At the r2SCAN+rVV10 level, H-covered Cu(111) at a coverage of 13.7 H atoms/nm², starting from the clean surface (0.66 nm² cell) shows a mean Bader charge before the modification (surface Cu bonded to 2 H of the added atoms) of -0.03 e, a mean Bader charge after the modification (surface Cu bonded to 2 H of the added atoms) of 0.20 e, a mean length of the intact back bonds to Cu before the modification (surface Cu bonded to 2 H of the added atoms) of 2.513 Å and a mean length of the intact back bonds to Cu after the modification (surface Cu bonded to 2 H of the added atoms) of 2.523 Å.
According to r2SCAN+rVV10, Si(111) with top-site Cl termination (one Cl per top Si atom) and 5.2 F per nm² substituted for Cl (1.15 nm² cell) has a mean Bader charge before the modification (surface Si bonded to 1 F of the added atoms) of 0.71 e, a mean Bader charge after the modification (surface Si bonded to 1 F of the added atoms) of 0.88 e, a mean length of the intact back bonds to Si before the modification (surface Si bonded to 1 F of the added atoms) of 2.349 Å and a mean length of the intact back bonds to Si after the modification (surface Si bonded to 1 F of the added atoms) of 2.347 Å.
According to r2SCAN+rVV10, a rearranged form of bare β-Si3N4(0001), after replacing 2 N by 3 O at 0.7 places per nm² (1.50 nm² cell) has a mean Bader charge before the modification (surface Si bonded to 1 O of the added atoms) of 3.15 e, a mean Bader charge after the modification (surface Si bonded to 1 O of the added atoms) of 3.20 e, a mean length of the intact back bonds to N before the modification (surface Si bonded to 1 O of the added atoms) of 1.775 Å and a mean length of the intact back bonds to N after the modification (surface Si bonded to 1 O of the added atoms) of 1.747 Å.
According to r2SCAN+rVV10, the (111) surface of cubic bixbyite In2O3, initially clean, following adsorption of 10.1 HBr nm⁻² (1.78 nm² cell) (remark: a rebuilt layer, which a real surface needn't reach) has a mean Bader charge before the modification (lifted surface In bonded to 4 Br of the added atoms) of 1.90 e, a mean Bader charge after the modification (lifted surface In bonded to 4 Br of the added atoms) of 1.51 e, a mean length of the intact back bonds to O before the modification (lifted surface In bonded to 4 Br of the added atoms) of 2.152 Å and a mean length of the intact back bonds to O after the modification (lifted surface In bonded to 4 Br of the added atoms) of 2.279 Å.
According to r2SCAN+rVV10, initially bare Ni(111), after adsorbing 9.6 S per nm² (0.62 nm² cell) (remark: a rebuilt layer, which a real surface needn't reach; its electronic state is in doubt) has a mean Bader charge before the modification (surface Ni bonded to 1 S of the added atoms) of 0.02 e, a mean Bader charge after the modification (surface Ni bonded to 1 S of the added atoms) of 0.10 e, a mean length of the intact back bonds to Ni before the modification (surface Ni bonded to 1 S of the added atoms) of 2.449 Å and a mean length of the intact back bonds to Ni after the modification (surface Ni bonded to 1 S of the added atoms) of 2.465 Å.
At the r2SCAN+rVV10 level, OH-terminated amorphous Al2O3 (restructured, HCl uptake of 7.2 molecules nm⁻²) (1.11 nm² cell) (remark: a rebuilt layer, which a real surface needn't reach; one patch of a glass that a learned potential made) shows a mean Bader charge before the modification (surface O bonded to 1 H of the added atoms) of -1.62 e, a mean Bader charge after the modification (surface O bonded to 1 H of the added atoms) of -1.47 e, a mean length of the intact back bonds to Al before the modification (surface O bonded to 1 H of the added atoms) of 1.828 Å and a mean length of the intact back bonds to Al after the modification (surface O bonded to 1 H of the added atoms) of 1.821 Å.
According to r2SCAN+rVV10, fluorinated monoclinic HfO2 (001) surface with 7.6 F in bridging sites per nm², after 5.7 HF per nm² adsorbed (1.05 nm² cell) (remark: a rebuilt layer, which a real surface needn't reach; the starting surface has a lower form) has a mean Bader charge before the modification (surface Hf bonded to 1 F of the added atoms) of 2.74 e, a mean Bader charge after the modification (surface Hf bonded to 1 F of the added atoms) of 2.81 e, a mean length of the intact back bonds to F, O before the modification (surface Hf bonded to 1 F of the added atoms) of 2.107 Å and a mean length of the intact back bonds to F, O after the modification (surface Hf bonded to 1 F of the added atoms) of 2.145 Å.
According to r2SCAN+rVV10, OH-terminated amorphous SiO2 (restructured, HF uptake of 4.1 molecules nm⁻²) (1.45 nm² cell) (remark: a rebuilt layer, which a real surface needn't reach; one patch of a glass that a learned potential made) has a mean Bader charge before the modification (lifted surface Si bonded to 1 F of the added atoms) of 3.37 e, a mean Bader charge after the modification (lifted surface Si bonded to 1 F of the added atoms) of 3.36 e, a mean length of the intact back bonds to O before the modification (lifted surface Si bonded to 1 F of the added atoms) of 1.620 Å and a mean length of the intact back bonds to O after the modification (lifted surface Si bonded to 1 F of the added atoms) of 1.606 Å.
According to r2SCAN+rVV10, AlN(10-10), with one NH2 on each top Al and one H on each top N, after adsorbing 1.1 HF per nm² (0.93 nm² cell) has a mean Bader charge before the modification (surface N bonded to 1 H of the added atoms) of -1.55 e and a mean Bader charge after the modification (surface N bonded to 1 H of the added atoms) of -1.14 e.
At the r2SCAN+rVV10 level, HCl/a-InGaZnO4 (coverage 0.9 nm⁻², clean starting surface) (1.16 nm² cell) (remark: one patch of a glass that a learned potential made) shows a mean Bader charge before the modification (surface O bonded to 1 H of the added atoms) of -1.19 e, a mean Bader charge after the modification (surface O bonded to 1 H of the added atoms) of -1.24 e, a mean length of the intact back bonds to Ga, In before the modification (surface O bonded to 1 H of the added atoms) of 1.888 Å and a mean length of the intact back bonds to Ga, In after the modification (surface O bonded to 1 H of the added atoms) of 2.013 Å.
According to r2SCAN+rVV10, 4H-SiC(0001), with one H on each top Si atom, after adsorbing 8.1 H per nm² (0.98 nm² cell) (remark: a rebuilt layer, which a real surface needn't reach; on the hexagonally stacked one of this polytype's two terraces) has a mean Bader charge before the modification (lifted surface Si bonded to 2 H of the added atoms) of 2.87 e.
According to r2SCAN+rVV10, initially bare Mo(110), after adsorbing 4.8 S per nm² (0.84 nm² cell) has a mean Bader charge before the modification (surface Mo bonded to 1 S of the added atoms) of -0.07 e, a mean Bader charge after the modification (surface Mo bonded to 1 S of the added atoms) of 0.20 e, a mean length of the intact back bonds to Mo before the modification (surface Mo bonded to 1 S of the added atoms) of 2.695 Å and a mean length of the intact back bonds to Mo after the modification (surface Mo bonded to 1 S of the added atoms) of 2.704 Å.
According to r2SCAN+rVV10, originally bare cubic-phase TaN(100) in which 5.2 N per nm² were replaced by 3 Cl apiece (0.77 nm² cell) (remark: a rebuilt layer, which a real surface needn't reach; r2SCAN+rVV10's magnetism here may be an artefact; the slab may be too thin; the starting surface has a lower form) has a mean Bader charge before the modification (lifted surface Ta bonded to 1 Cl of the added atoms) of 1.65 e, a mean Bader charge after the modification (lifted surface Ta bonded to 1 Cl of the added atoms) of 1.42 e, a mean length of the intact back bonds to N before the modification (lifted surface Ta bonded to 1 Cl of the added atoms) of 2.248 Å and a mean length of the intact back bonds to N after the modification (lifted surface Ta bonded to 1 Cl of the added atoms) of 2.166 Å.
At the r2SCAN+rVV10 level, initially bare wurtzite ZnO(10-10), after adsorbing 0.7 HCl per nm² (1.34 nm² cell) shows a mean Bader charge before the modification (surface O bonded to 1 H of the added atoms) of -1.24 e, a mean Bader charge after the modification (surface O bonded to 1 H of the added atoms) of -1.25 e, a mean length of the intact back bonds to Zn before the modification (surface O bonded to 1 H of the added atoms) of 1.884 Å and a mean length of the intact back bonds to Zn after the modification (surface O bonded to 1 H of the added atoms) of 2.043 Å.
At the r2SCAN+rVV10 level, initially bare rutile TiO2(110), after replacing 5.2 O per nm² by 2 F each (1.15 nm² cell) (remark: sensitive to the slab's thickness) shows a mean Bader charge before the modification (surface Ti bonded to 1 F of the added atoms) of 2.35 e, a mean Bader charge after the modification (surface Ti bonded to 1 F of the added atoms) of 2.38 e, a mean length of the intact back bonds to O before the modification (surface Ti bonded to 1 F of the added atoms) of 1.953 Å and a mean length of the intact back bonds to O after the modification (surface Ti bonded to 1 F of the added atoms) of 1.962 Å.
According to r2SCAN+rVV10, initially bare RuAl(110), after adsorbing 12.0 O per nm² (1.00 nm² cell) (remark: a rebuilt layer, which a real surface needn't reach; r2SCAN+rVV10's magnetism here may be an artefact; this coverage is unstable against its neighbours, or a lower structure was missed) has a mean Bader charge before the modification (surface Ru bonded to 1 O of the added atoms) of -1.88 e, a mean Bader charge after the modification (surface Ru bonded to 1 O of the added atoms) of -0.58 e, a mean length of the intact back bonds to Al before the modification (surface Ru bonded to 1 O of the added atoms) of 2.574 Å and a mean length of the intact back bonds to Al after the modification (surface Ru bonded to 1 O of the added atoms) of 2.706 Å.